When Pb4GeTe5 (Immm) is calculated with OFR2 (remark: doubtful: it includes the strain energy of another functional's geometry), the energy of formation is -0.35 eV per atom.

We ran LDA on BaBi2ZrO6 (R-3) (under 1.5 GPa pressure) and found that its volume is 16.3 Å³ per atom.

We ran PBEsol on CaSnSe2 (P4/mmm) and found that its elastic constant C44 is 16.18 GPa, its Poisson's ratio (Hill average) is 0.271, its longitudinal speed of sound in a polycrystal is 4.302 km/s, its transverse speed of sound in a polycrystal is 2.412 km/s and its elastic Debye temperature is 269.9 K.

When K3La3S3TeSe2 (Cm) is calculated with r²SCAN, the mean distance from Se to its 6 nearest neighbours is 3.203 Å and the mean distance from Te to its 6 nearest neighbours is 3.301 Å.

When YTeO (Cmce) is calculated with HSE06, the bulk modulus is 88 GPa.

When SrGa4O7 (C2/c) (uniaxially strained by +1.5% along [010], zero transverse strain) is calculated with r²SCAN, the lowest optical phonon at the zone centre (negative if imaginary) is 76.23 cm⁻¹, the mean electronic relative permittivity is 3.109 and the long-wavelength refractive index (mean over directions) is 1.763.

We ran PBEsol on TiMo2 (Cmcm) and found that its energy of formation is -0.14 eV per atom.

When CaTi2Ir2 (I4/mmm) is calculated with LDA, the density of states within about 0.2 eV of the Fermi level is 0.830 states/eV per atom.